Computed values

Calculations on the etch step *Ga + *OH + HBr(g) → *Ga-Br + H2O(g) (HBr turning OH into H2O) on GaN(0001), with OH on three in four of the top Ga atoms and H2O on the rest (1.05 nm² cell) with r²SCAN+rVV10 (remark: not checked against measurements; other bonds change too; the polar slab has an unscreened field; the surface is metastable, as it has a lower form) yield a reaction energy ΔE = E(separated products) − E(separated reactants) of -0.50 eV and an E(adsorbed products) − E(separated reactants) of -0.77 eV. Calculations on HCHO* → HCO* + H* on Ir(111) precovered with 7.8 CO/nm² (supercell area of 1.03 nm²) with optB88-vdW//rev-vdW-DF2 (remark: not checked against measurements; the layer rearranges into a higher form than its reference, and a lower one may exist) yield a ΔEr (each adsorbed species calculated separately) of -0.52 eV.